Compound & Space group & System & Method & Remark & Bulk modulus [GPa] & expt. \\
\hline
Al3 Cu1 Pt1 & P3m1, #156 & - & PBEsol & - & 135 & - \\
Ti2WRu3 & P4/mmm & - & PET-OMat-S (machine-learned potential) & - & 236 & - \\
Pt1 Ru2 & P3̄m1, #164 & - & PBEsol & - & 316 & - \\
3C-Ag & - & - & PBEsol & - & 120 & bulk modulus 101 GPa \\
C2 W1 Zr1 & P6̄m2, #187 & - & PET-OMat-S (machine-learned potential) & - & 267 & - \\
Hf3 Mo1 N4 & P6̄m2, #187 & - & r²SCAN & - & 288 & - \\
IrRhAg2 & P3m1 & - & r²SCAN & - & 179 & - \\
ordered K₀.₇₅Na₁.₂₅S & P4̄3m, #215 & - & PBEsol & doubtful: the cell is unstable against strain in DFT & 25 & - \\
defect chalcopyrite ZnAl₂Se₄ & - & - & LDA & - & 47 & bulk modulus 43.7 GPa (defect chalcopyrite, second-order Birch-Murnaghan fit, high-pressure X-ray diffraction) \\
Ba2 I1 P1 & R3̄m, #166 & - & PET-OMat-S+D3(BJ) (machine-learned potential) & - & 27 & - \\
TiS & P4/nmm & - & CHGNet 0.3.0 (machine-learned potential) & doubtful: it relaxed to a cell whose proportions differ from the given one's by over 8% & 46 & - \\
zinc-blende Si₀.₅Ge₀.₅ & F4̄3m, #216 & (001) biaxial strain, ε = +1% & PBEsol & - & 77 & - \\
Pb2CdTe3 & P-3m1 & - & PET-OMat-S (machine-learned potential) & - & 39 & - \\
rock-salt NaBr & Fm3̄m, #225 & - & PBE & - & 19 & bulk modulus 19.9 GPa (298 K) \\
Si2 Zr1 & Cmcm, #63 & - & PET-OMAD-S (machine-learned potential) & - & 126 & - \\
chalcopyrite Ga₀.₅Al₀.₅N & - & - & PET-OMAD-S (machine-learned potential) & - & 188 & - \\